DFT results

HSE06 (partly with r2SCAN force constants) + T-matrix and Boltzmann transport predicts that Mn on C's site in 4H-SiC (P63mc) (4H polytype, quasi-cubic (k) C site, charge +1, 2 unpaired electrons, Mn relaxed off the site, like an interstitial beside a vacancy, no free-carrier scattering, averaged over directions) (remark: the same calculation in r2SCAN missed its lab check on dopants that give free carriers; the defect's scattering is probably a little low; leaves out scattering by the defect's spin or reorientation; rough, as it's largely extrapolated to long waves; from a small supercell, whose images affect the defect strongly) has a lattice thermal conductivity (LTC) with 1 × 10^21 defects/cm^3 at room temperature of 63.2 W/m·K.